Simulation summary

Rb2KCu2Br7 (space group #139)
functional: r2SCAN+rVV10
volume per atom: 29 Å^3/atom

CoPO4 (space group #82)
functional: r2SCAN+U
volume per atom: 15 Å^3/atom

Ba2MgPt4Sn3 (space group #115)
functional: r2SCAN
volume per atom: 24 Å^3/atom

Na2Sc(CO3)(PO4) (space group #11)
functional: r2SCAN
volume per atom: 13 Å^3/atom

ZnIr2Se4 (space group #227)
functional: r2SCAN
volume per atom: 21 Å^3/atom

Fr2PaI6 (space group #225)
functional: r2SCAN+rVV10
volume per atom: 47 Å^3/atom

KYCu2As2 (space group P-3m1)
functional: r2SCAN
volume per atom: 22 Å^3/atom

NiPt3Ga (space group #63)
functional: r2SCAN
volume per atom: 14 Å^3/atom

CaLa8Rh4 (space group #12)
functional: r2SCAN
volume per atom: 34 Å^3/atom

Na2ZnH4 (space group #62)
functional: r2SCAN
volume per atom: 12 Å^3/atom

SrNiF4 (space group I4/mcm)
functional: r2SCAN+U
volume per atom: 14 Å^3/atom

VRhAl5 (space group #123)
functional: r2SCAN
volume per atom: 16 Å^3/atom

Pd2CuAu6 (space group #12)
functional: r2SCAN
volume per atom: 16 Å^3/atom

CuNbO3Cl (space group #2)
functional: r2SCAN
volume per atom: 14 Å^3/atom

Co2FeS4 (space group #91)
functional: r2SCAN
volume per atom: 16 Å^3/atom

Pd8Al2Bi (space group #8)
functional: r2SCAN
volume per atom: 16 Å^3/atom